DFT results

formula; symmetry; method; remark; enthalpy of mixing ΔH_mix from the Imm2 end members Cd4ZnSTe4 and Cd4ZnSSe4 [meV/atom]
Cd4ZnSTe2Se2; C2; LDA; doubtful: it includes the strain energy of another functional's geometry; 6.910
Cd4ZnSTeSe3; C2; HSE06; doubtful: it includes the strain energy of another functional's geometry; 5.684